DFT results

W₂Au (#139); PET-OMat-S (machine-learned potential); volume 16.5 Å³ per atom
NbRu4Al3 (Cmmm); r²SCAN; density of states within about 0.4 eV of the Fermi level 0.452 states/eV per atom; energy relative to the P4/mmm order 10.44 meV/atom
PtCuAl6 (P-6m2); PET-OMat-S (machine-learned potential); volume 16.2 Å³ per atom
Na2LaYSe4 (P2/m); SevenNet-0 (machine-learned potential); formation energy -1.74 eV per atom
TiAgGa (#194); SCAN; density of states within about 0.2 eV of the Fermi level 0.840 states/eV per atom
CaPdP (P63/mmc), +1% biaxial strain in the (10-10) plane; vdW-DF-C09; density of states within about 0.2 eV of the Fermi level 0.609 states/eV per atom
Pd₈Mn (#139); GGA-PBEsol; elastic constant C13 169.6 GPa; elastic constant C33 236.8 GPa; elastic constant C44 96.72 GPa; largest spin moment on one atom 3.884 μB; Poisson's ratio (Hill average) 0.349; longitudinal speed of sound in a polycrystal 4.899 km/s
Li2CdSiSe2Te2 (Fmm2); WC (remark: doubtful: it includes the strain energy of another functional's geometry); formation energy -0.62 eV per atom
Sc₄PdAg₂Ga (#166); GGA-PBEsol; lowest optical phonon at the zone centre (negative if imaginary) 58.63 cm⁻¹
YIn₅AlN₇ (#160); r²SCAN (remark: doubtful); hole mass (harmonic mean over directions) 0.673 m_e
AuCu₂GaS₄ (#121), -2% biaxial strain in the (001) plane; AM05; density of states within about 0.2 eV of the Fermi level 0.638 states/eV per atom
Ca2MgZnN (P4/mmm); r²SCAN; volume 20.4 Å³ per atom
Cs2N3Br (P4/mbm); DFT-LDA (remark: doubtful); hole mass (harmonic mean over directions) 4.190 m_e
niobium monotelluride (#194); DFT-LDA; volume 20.4 Å³ per atom
SrRuFeO₆ (#163), -3% biaxial strain in the (0001) plane; PBEsol+SOC (remark: doubtful: the cells may be in different spin or electronic states, so their differences needn't come from the stated change); net magnetic moment 0.37 μB per atom
Mg₂HgZnS₄ (#156); DD-r²SCANH; theoretical smallest direct gap 2.605 eV